Simulation summary

| Crystal | Symmetry | Case | Theory | Result |
|---|---|---|---|---|
| Cu6Hg3Sb4S12 | R3, rhombohedral | - | HSE | energy of formation -0.31 eV/atom |
| ThMo6Te8 | R-3, rhombohedral | neutral vacant tellurium site (Va_Te), Te-rich | r²SCAN | defect formation energy 2.24 eV |
| La2YAlO6 | Cmc21, orthorhombic | - | r²SCAN+rVV10 | energy of formation -3.70 eV/atom |
| ZrCo2GaAl4 | I4/mmm, tetragonal | - | r²SCAN | volume 14.3 Å³/atom |
| HfPt2Zn | Pmmn, orthorhombic | - | r²SCAN | net moment 0.00 μB/atom |
| LiAlSiTe4 | I-4, tetragonal | - | the study of doping limits (r²SCAN+rVV10, against HSE06's band edges) | p-type doping limit above the valence-band top 0.58 eV; n-type doping limit below the conduction-band bottom 0.57 eV; lower doping limit 0.57 eV |
| Pb2TiGeO6 | Fm-3m, cubic | - | r²SCAN | electronic permittivity by r2SCAN 6.58 |
| SrSn2O3 | Pcca, orthorhombic | - | HSE | calculated band gap 2.77 eV |
| Cs7CaTe5F23 | P-1 | - | r²SCAN+rVV10 | density 4.50 g/cm³; energy above competing phases 112 meV/atom; cohesive energy 3.74 eV/atom |
| Ni2Sn5 | I4/mmm, tetragonal | - | LDA | density 8.24 g/cm³; energy above competing phases 12 meV/atom; states at Fermi level 0.44 per eV per atom |
| BaAlTaO5 | Cmce, orthorhombic | - | r²SCAN | net moment 0.00 μB/atom |
| Hf2TaSi2(210) surface | P4/mbm, tetragonal | - | r²SCAN | surface energy 2.67 J/m2 |